Computed values

compound  space group  case  method  remark  formation enthalpy [eV/atom]
GaAlS2Se  Cm  -  MS-PBEl  doubtful: it includes the strain energy of another functional's geometry  -0.81
TaPdTe$_2$  P2$_1$/c  sheet, 1 layer  HSE06+D3(BJ)  doubtful: it includes the strain energy of another functional's geometry  -0.26
Hf$_3$PtS$_8$  P2/m  sheet, 1 layer  rVV10  -  -1.27
Hf$_3$Co$_4$Si$_4$  Immm  -  DFT (PBEsol)  -  -0.88
Os$_7$Ru$_2$As$_6$  R3  -  SevenNet-0 (machine-learned potential)  -  0.23
VIr$_8$  I4/mmm  -  r2SCAN+SOC  doubtful: it includes the strain energy of another functional's geometry  -0.22
SrMg2Zn2O5  C2/m  -  revTPSS  doubtful: it includes the strain energy of another functional's geometry  -2.12
Hf$_2$ZrTiPd$_4$Ge$_8$  I4mm  -  vdW-DF2  doubtful: it includes the strain energy of another functional's geometry  -0.20
HfPt$_3$Se$_8$  C2/m  sheet, 1 layer  rVV10  -  -0.44
MoW$_2$Ni$_3$P$_3$  Amm2  -  r2SCAN meta-GGA  -  -0.43
Au$_2$Ni$_3$Sn$_2$  R$\bar{3}$m  -  HSE06 hybrid DFT  doubtful: it includes the strain energy of another functional's geometry  -0.13
TaV2Ge2  P4/mbm  -  r2SCAN meta-GGA  -  -0.28